Crystal; Symmetry; System; Functional; Remark; Lattice thermal conductivity along b at 300 K by the Boltzmann equation in HSE06, with one element's mass changed [W/(m K)]; Lattice thermal conductivity along c at 300 K by the Boltzmann equation in HSE06, with one element's mass changed [W/(m K)]
IrMnO₄; I4₁md, #109; temperature: 300, mass of: Ir, mass: 55.0; Boltzmann equation in the hybrid HSE06, with Ir's mass set to 55; without scattering by spins; 51.88; 77.67